Within PBEsol, the (001) surface of Ta10Nb in C2/m (14.2 Å film) is found to have an E_vac − E_F of 3.85 eV.
Within r²SCAN, the (11-20) surface of TaMoN in R3m (7.4 Å film) is found to have an E_vac − E_F of 3.84 eV.
Within v2-sregTM, the (110) surface of CaLa2Zn in P4mm (12.9 Å film) is found to have an E_vac − E_F of 2.95 eV.
Within r²SCAN, an orthorhombic ZrCuGe(001) slab in Pnma, No. 62 (11.0-Å-thick slab) is found to have an E_vac − E_F of 3.40 eV.
Sc substituting for Te (Sc_Te) in a sheet of Te2As2Se (1 out of 24) was studied in PBEsol (remark: doubtful), where its E_vac − E_F equals 4.73 eV.
Within rev-vdW-DF2, a tetragonal Nb2VSi2(101) slab in P4/mbm, No. 127 (12.4-Å-thick slab) is found to have an E_vac − E_F of 4.21 eV.
a tetragonal Nb6NiCu(100) slab in I4/mmm, No. 139 (9.3-Å-thick slab) was studied in r2SCAN+rVV10, where its E_vac − E_F equals 4.51 eV.
a tetragonal Rh3Si(101) slab in I4/mcm, No. 140 (8.6-Å-thick slab) was studied in PBEsol, where its E_vac − E_F equals 4.98 eV.
a hexagonal Bi3Se3O(0001) slab in P6_3/m, No. 176 (15.1-Å-thick slab) was studied in r2SCAN+rVV10, where its E_vac − E_F equals 3.50 eV.
Within v2-sregTM, the (100) surface of Mg4AgCu in I422 (16.2 Å film) is found to have an E_vac − E_F of 3.62 eV.
a monoclinic SrN(010) slab in C2/m, No. 12 (9.3-Å-thick slab) was studied in r2SCAN+rVV10, where its E_vac − E_F equals 2.07 eV.
Within PBEsol, a rhombohedral W4C3(11-20) slab in R-3m, No. 166 (7.5-Å-thick slab) is found to have an E_vac − E_F of 4.70 eV.
Within r²SCAN, a tetragonal Co2PtSi2(100) slab in P4/mbm, No. 127 (16.5-Å-thick slab) (remark: doubtful: a missing or small moment may come from starting with too little spin, or none) is found to have an E_vac − E_F of 4.86 eV.
an orthorhombic KNi2Sb2P2(100) slab in Immm, No. 71 (6.3-Å-thick slab) was studied in r²SCAN, where its E_vac − E_F equals 3.88 eV.
Within r2SCAN+SOC, the (100) surface of MoGeSi in P4/nmm (6.8 Å film) is found to have an E_vac − E_F of 4.74 eV.
Within optB88-vdW, a (10-10) film of MgIr2Sn2 (≈12-Å-thick layer with the outermost Ir substituted by Pt, indices in the ordered crystal's lattice basis) is found to have an E_vac − E_F of 4.79 eV.
Within TM, a cubic PdIn2(111) slab in Fm-3m, No. 225 (11.0-Å-thick slab) is found to have an E_vac − E_F of 4.01 eV.
a tetragonal Sc4AgZn5(110) slab in P4/mmm, No. 123 (9.3-Å-thick slab) was studied in HSE06, where its E_vac − E_F equals 3.87 eV.
Within r²SCAN, a monoclinic Ag3O4(010) slab in P2_1/c, No. 14 (4.6-Å-thick slab) is found to have an E_vac − E_F of 6.47 eV.
Within r2SCAN+SOC, a tetragonal NbMoN(100) slab in P4/nmm, No. 129 (12.3-Å-thick slab) is found to have an E_vac − E_F of 3.74 eV.
a trigonal La2Pd4InAl(10-10) slab in P-3m1, No. 164 (11.7-Å-thick slab) was studied in r²SCAN, where its E_vac − E_F equals 3.29 eV.
The (100) surface of In3AsSb2 in C2/m (9.1 Å film) was studied in SG4, where its E_vac − E_F equals 4.20 eV.
Within vdW-DF3-opt1, an orthorhombic Nb5Ge(010) slab in Cmmm, No. 65 (6.8-Å-thick slab) is found to have an E_vac − E_F of 5.07 eV.
Within HSE06, the (100) surface of LaBiTe in Pnma (16.0 Å film) is found to have an E_vac − E_F of 4.36 eV.